1. a shorted capacitor of polar (Pca21) Hf0.5Zr0.5O2 (111) between Ru(0001) electrodes, 6 cation planes thick, ordered alloy, hcp Ru strained to fit the film, abrupt single-domain model, polarization counted from cubic fluorite, with Zn in place of all the outermost cations and 1 O removed for each outermost cation at its top interface, at the top electrode: RPBE on r²SCAN+rVV10 geometries (remark: the same calculation in r2SCAN+rVV10 missed its lab check; includes any change in the interface's bonding) n-type SBH difference between polarization states (away from minus toward the electrode) 0.31 eV
2. β-Si3N4(0001) with 6.0 NH2 and 6.0 NH per nm², etch step (*N)2(*NH)SiBr + HF(g) + H2O(g) → (*N)2SiBrF···*NH2 + H2O(g) (HF adding across the Si-N back bond (to *NH), with H2O as the proton's relay), 1.50 nm² cell: rev-vdW-DF2//r²SCAN+rVV10 (remark: r2SCAN+rVV10 missed its lab check on barriers; a proton is already shared or passed in the adsorbed state) energy barrier from the adsorbed reactants to the transition state 1.79 eV
3. reaction Ru(Me-amd)2(CO)2* → Ru(Me-amd)2(CO)* + CO* on Al-terminated RuAl(100) precovered with 22.3 Ru per nm², 1.61 nm² cell, Me-amd: N,N'-dimethylacetamidinate: optB88-vdW//rev-vdW-DF2 (remark: the same calculation in rev-vdW-DF2 missed its lab check on clean surfaces' barriers; the program warned about an electronic state; the search may have missed a lower arrangement of the layer; it binds differently on the clean surface) difference in gas-referenced transition-state energy between the covered and clean surfaces (covered − clean) -4.81 eV
4. Ta_Ni in FM Ni(100) (site depth 3.4 Å): r²SCAN+rVV10 on rescaled rev-vdW-DF2 geometries (remark: the same calculation in rev-vdW-DF2 missed its lab check on pure metals) incorporation energy of Ta in place of Ni with respect to crystalline Ta and ferromagnetic crystalline Ni -0.49 eV, segregation energy relative to the equivalent site 5.2 Å below the surface (negative if this site is favored) 0.09 eV
5. In_Hf near the a-HfO$_2$/a-InGa$_3$Zn$_2$O$_8$ interface, d = 1.8 Å from interface 1 into a-HfO$_2$, local coordination 6 × O: r2SCAN (remark: one site in one model; a metastable level in HSE06; involves a charge at which the stack's own anions bond to each other; the same calculation in HSE06 missed its lab check) thermodynamic transition level ε(+1/0) relative to the valence band maximum of amorphous InGa$_3$Zn$_2$O$_8$ 1.08 eV
6. In2O3 (Ia-3) with Re on 3.12% of the In sites (9.5×10²⁰ cm⁻³), periodic array of neutral dopants, site beside 6 O, at the undoped r2SCAN lattice, site symmetry -3, no spin-orbit coupling: HSE06 on r²SCAN geometries (remark: not checked against measurements) calculated undoped host band gap 2.587 eV
7. reaction SiHCl3* → SiHCl2* + Cl* on Si-terminated PtSi(011) (axes b < a < c) precovered with 6.3 Cl per nm², periodic surface cell of 1.58 square nanometres: RPBE//rev-vdW-DF2 (remark: the layer rearranges into a higher form than its reference, and a lower one may exist; the barrier may be too high, as the path starts above the reactants' lowest state; the surface itself rearranges) reverse activation barrier from the separately adsorbed products 1.17 eV
8. the gas-phase protolysis Rh(NH2)3F3 + NH3 → Rh(NH2)4F2 + HF: r²SCAN-D4 on a saddle from the learned potential OrbMol-v2 (remark: not checked against measurements; DFT didn't confirm this saddle; spin-contaminated) TS electronic energy relative to isolated reactants (doublet surface) 67.4 kJ mol⁻¹
9. CH$_2$CH(ads) → C$_2$H$_2$(ads) + H(ads) on Al-terminated NiAl(100): r²SCAN+rVV10//rev-vdW-DF2 (remark: the same calculation in rev-vdW-DF2 missed its lab check) energy barrier for the surface reaction from the adsorbed initial state 0.60 eV
10. isolated slab with 6 metal-atom layers built from bulk ferroelectric Pca21 HfO$_2$ in the (100) orientation, polar axis c, 1×2 cell, bare, doped with 1 Ta for Hf and 1 N for O per 51 Å² cell, dopants in the middle layers: r²SCAN+rVV10 (remark: not checked against measurements; the doped film is only metastable) layer-resolved mean bond-vector change on doping, cation layer 1 from either surface, face-averaged 0.03 Å, layer-resolved mean bond-vector change on doping, cation layer 2 from either surface, face-averaged 0.07 Å, layer-resolved mean bond-vector change on doping, cation layer 3 from either surface, face-averaged 0.08 Å
11. reconstructed hydroxylated tetragonal SrTiO$_3$(001) with SrO termination, μ2-OH bridging two Sr plus lattice OH, after substitution of 0.8 OH/nm² by Cl, in-plane supercell area: 1.21 nm2: r²SCAN+rVV10 number of severed backbonds in the slab cell 0
12. zinc-blende AlAs in F$\bar{4}$3m, Ni substituting for Al, most favourable atomic arrangement for each defect charge: r2SCAN (remark: not checked against measurements) E(0/-1) - E$_{VBM}$ 0.67 eV, pressure coefficient of the energy separation from the VBM up to the (0/-1) level 11 meV/GPa, pressure coefficient of the depth of the (0/-1) charge transition level below the conduction band edge -31 meV/GPa
13. Ge dangling bond (backed by two Ge and one Si) with added OH near the interface of SiO2 on relaxed Si0.25Ge0.75(001), 0.5 Å deep in Si$_{0.25}$Ge$_{0.75}$, measured from interface 2: HSE06 (remark: one site in one model; the site was built around H, so may be tight; a lower structure may be missing; not checked against measurements) passivation energy relative to molecular O$_2$ and H$_2$, E$_F$ at Si$_{0.25}$Ge$_{0.75}$ mid-gap, negative when exothermic -2.94 eV, passivation reaction energy (negative if exothermic) from H$_2$O, releasing 1/2 H$_2$, Fermi level at mid-gap of Si$_{0.25}$Ge$_{0.75}$ -0.33 eV
14. low-density amorphous InGaZnO$_4$ (4.75 g/cm³), In atom (neighbours O at 2.06, 2.09, 2.18, 2.20 and 2.23 Å; nearest metal Zn at 2.95 Å; 6.76 Å from the defect) at an O vacancy with one H 3.1 Å away (charge 0; as H on metal; the missing O was bonded to 1 In, 1 Ga and 1 Zn; the metals nearest to the vacant site are In at 1.7 Å, Zn at 2.2 Å, Zn at 3.2 Å, In at 3.4 Å and Ga at 3.4 Å): HSE06 on r²SCAN geometries (remark: not checked against measurements; a learned potential made the glass; this method's Ga and In couplings were 30 to 70% too small in two measured radicals; the isotropic part lacks core polarization; this form is never the stable one in HSE06) ¹¹⁵In hyperfine tensor average (A$_{xx}$ + A$_{yy}$ + A$_{zz}$)/3 20.6 MHz, ¹¹⁵In hyperfine interaction along the principal axis of weakest coupling 20.4 MHz, ¹¹⁵In HFCC (intermediate-magnitude principal component) 20.5 MHz, principal value of A(¹¹⁵In) with the largest magnitude 20.9 MHz
15. (01$\bar{1}$2) face of α-AlF$_3$ after addition of one AlF$_3$ formula unit, ligand transfer F* + B(CH3)3 → CH3* + BF(CH3)2, which hands CH3 to the added Al atom (originally bonded to 5 F), in-plane supercell area: 1.92 nm2: rev-vdW-DF2//r²SCAN+rVV10 (remark: r2SCAN+rVV10 missed its lab check on barriers; a higher saddle may lie on the way; the saddle covers only a later part of the step; the saddle covers only part of the step) reverse barrier from the adsorbed products 0.68 eV
16. GeS$_2$ in the amorphous state, reaction S-S + HCl → S-Cl + H-S of one molecule with one S-S bond, at one typical 2.06 Å bond, attacked S bonded to 1 S and 1 Ge, leaving S bonded to 1 S and 1 Ge at 95° to the bond: r²SCAN on r²SCAN+rVV10 geometries (remark: the same calculation in r2SCAN+rVV10 missed its lab check on reaction energies; a learned potential made the glass) reaction energy ΔE referenced to the isolated molecule and the bare glass, negative if favorable 0.64 eV
17. MoCl$_2$F$_3$ + HF → MoClF$_4$ + HCl (gas-phase protonolysis): ωB97X-D3(BJ) d(Mo-Cl) for the reacting bond of reactant 1 2.21 Å, Mayer bond order of the reacting Mo-Cl bond in the first reactant 1.19, Hirshfeld charge of Mo in the first reactant 0.91 e, r(H-F) for the reacting bond of reactant 2 0.93 Å, Mayer bond order in reactant 2 of the H–F bond involved in the reaction 0.97
18. HfZrO$_4$ in Pc, O self-interstitial, total magnetic moment 0 μB for q = +2 and 1 μB for q = +1, metastable configuration at q = +2: HISS (remark: a lower electronic state was found; one charge is never the lowest (negative U); one vibration describes it poorly; the host also self-traps holes; such barriers missed their lab check, and real ones can be far lower) E$_b$,p (classical, CC diagram, q = +1 before capture) 0.58 eV
19. polar orthorhombic (Pca21) ZrO2 with Ga on 6.25% of the cation sites and compensating vacancies on 1.56% of the O sites, clamped to the polar phase's (001) plane at 0% biaxial strain, in its own lowest orientation, one quasi-random Zr30Ga2O63 cell: r²SCAN+rVV10 (remark: not checked against measurements) calculated energy gap (counting any defect levels) 4.02 eV
20. transition state of the gas-phase ligand exchange MoH2(EtCp)2 + SiH2Cl2 → MoH(EtCp)2Cl + SiH3Cl, on the singlet potential energy surface: ωB97X-D3(BJ) d(Si–H) of the forming bond 1.49 Å, forming-bond Si-H Mayer BO 0.77
21. 2H-AlN, vacancy–Zr defect pair ($\mathrm{V_{Al}}$–$\mathrm{Zr_{Al}}$), charge +1, spin 3/2, about Cs symmetry, nucleus: Al with 4 N at 1.88 to 1.89 Å, 1.89 Å from the atom with the most spin, mean of 2 alike: HSE06 (remark: the ground state is unsure; the isotropic part lacks core polarization) isotropic component of the aluminum-27 hyperfine interaction -8.47 MHz, b(²⁷Al) = (A$_∥$ − A$_{iso}$)/2 0.47 MHz
22. ZrO$_2$ (orthorhombic, Pca21, polar) with 1.56% of the anions replaced by S, unstressed, Zr$_{32}$O$_{63}$S simulation cell, uniform polarization switching through a tetragonal intermediate structure: r2SCAN (remark: not checked against measurements; probably an upper bound) ferroelectric switching barrier 50.0 meV per formula unit
23. cubic diamond (C), H–S defect pair ($\mathrm{H_{i}}$–$\mathrm{S_{C}}$), spin magnetic moments of 0 and 1 μB in charge states +1 and 0, respectively: r2SCAN (remark: this method missed its lab check) E(+1/0) - E$_{VBM}$ 3.39 eV, E$_{CBM}$ - E(+1/0) 0.97 eV
24. zinc-blende ZnS, Ag substituting for Zn, spin magnetic moments of 1 and 0 μB in charge states 0 and -1, respectively: r2SCAN (remark: such barriers missed their lab check, and real ones can be far lower) ΔE$_b$ for h⁺ capture (Marcus), initial charge state -1 0.09 eV
25. clean W(110), ordered monolayer of the alcohol C10H5F17O (R-OH → RO* + ½ H2, R = 1H,1H,2H,2H-perfluorodecyl), 1-molecule cell, 2.83 molecules/nm²: r²SCAN+rVV10 on rev-vdW-DF2 geometries (remark: not checked against measurements) SAM formation energy per molecule vs the unfunctionalized surface and gas-phase precursor (negative if exothermic) -2.51 eV, work function of the unfunctionalized surface 5.03 eV
26. neutral Si–N bond hydrolysis in SiF$_3$–NHCH$_3$ (SiCN cluster model) in water, in neat water with 3 additional explicit waters, associative route: ωB97M-V/SMD//B3LYP-D4 (remark: this method missed its lab check; ωB97M-V's Si-N barriers are far below those from measured etch rates) largest free energy barrier at 25 °C measured from the reactants or any preceding minimum 47.1 kJ mol⁻¹, log10 k (Eyring, per bond, k in s⁻¹, 25 °C, pure water) 4.5
27. a-InGaZnO (In:Ga:Zn = 4:1:1), O atom (of those within 4 Å) whose 1s level changes most at an O vacancy (charge 0): LAK on r²SCAN geometries (remark: such values missed their lab check; a learned potential made the glass; some sites may ionize in a larger cell; some sites aren't minima in HSE06; some sites include a lasting rearrangement of the glass) mean ¹⁷O abs(C_Q), 3 sites bonded to 3 In 4.47 MHz, ¹⁷O C_Q magnitude (mean of the 3 sites with 3 In and 1 Zn neighbors) 2.77 MHz, mean ¹⁷O abs(C_Q), 6 sites bonded to 4 In 2.20 MHz
28. gaseous Mg(allyl)2, name: bis(allyl)magnesium: G0W0@ωB97X-D3(BJ)//ωB97X-D3(BJ) (remark: not checked against measurements) ionisation energy of occupied level 8, counted from the highest, degenerate levels grouped 18.5 eV, ionisation energy of occupied level 9, counted from the highest, degenerate levels grouped 21.4 eV, ionisation energy of occupied level 10, counted from the highest, degenerate levels grouped 25.1 eV
29. reaction SiH$_3$CH$_3$* → SiH$_2$CH$_3$* + H* on Ni-terminated δ-Ni$_2$Si(100) (axes b < a < c) precovered with 5.7 CO per nm², periodic surface cell of 1.05 square nanometres: harmonic transition-state theory on RPBE//rev-vdW-DF2 (remark: the layer rearranges into a higher form than its reference, and a lower one may exist; no saddle was found on the path) 200 °C forward rate constant, log10(k/s⁻¹) 11.6, 300 °C forward rate constant, log10(k/s⁻¹) 11.9, 400 °C forward rate constant, log10(k/s⁻¹) 12.2, log10 k$_b$ (s⁻¹ per site, unit coverages) at 300 °C 13.1, log10 of the reactive sticking probability at 300 °C, assuming no blocking by the layer -1.1
30. Zn-segregated Mo(110)/3C-SiC(111) coincidence interface, Si-terminated, 1 solute per 0.84 nm², 6:5 surface unit cell match, twist angle 19.5°, SiC strain 2.3% and 0.2%: RPBE (remark: the same calculation in r2SCAN missed its lab check; an idealized interface, with no sites tried inside the SiC; includes a transfer of charge that parted faces wouldn't have) Rice-Wang strengthening energy per solute atom (positive = strengthening, negative = embrittling), solute remaining on the SiC surface -1.54 eV
31. amorphous ternary oxide containing indium and zinc in a mole ratio of 1 to 2, O atom (neighbours Zn at 1.96 Å (which has 4 O), Zn at 1.98 Å (4 O), In at 2.14 Å (5 O), In at 2.46 Å (5 O); 3.73 Å from the defect) at an O vacancy (charge +2; the missing O was bonded to 5 Zn; nearest metals Zn at 2.0 Å, Zn at 2.1 Å, Zn at 2.1 Å, Zn at 2.5 Å and Zn at 2.5 Å), spectrum broadened by 1 eV, photon energies calibrated using the experimental ZnO peak: r²SCAN with half a core hole (remark: such values missed their lab check; a learned potential made the glass; includes a lasting rearrangement of the glass) rising-edge energy at 0.25 Mb in the O K-edge absorption spectrum 531.23 eV, O K-edge absorption centroid position in the 528–548 eV window 538.26 eV, O K-edge NEXAFS peak position (1st of 2) 533.4 eV, photon energy of O K-edge absorption peak 2 of 2 537.9 eV
32. amorphous Ga-Zn oxide (Ga:Zn = 1:2), Zn atom (bonded to 4 O; 3.44 Å from the defect) at an O vacancy with one H 3.9 Å away (charge -1; as H on metal; the missing O was bonded to 1 Ga and 3 Zn; the metals nearest to the vacant site are Zn at 1.5 Å, Zn at 1.6 Å, Zn at 1.8 Å, Zn at 2.0 Å and Zn at 3.3 Å): HSE06 on r²SCAN geometries (remark: such values missed their lab check; a learned potential made the glass; metals trap two of the electrons, and in HSE06 such forms are almost never as stable as charge +1; the sign means little, as η is near 1) ⁶⁷Zn NMR quadrupolar coupling parameter C_Q 10.0 MHz